We ran r²SCAN on monoclinic Mg2LiInSe4 [#8] and found that its low-frequency dielectric constant is 7.9.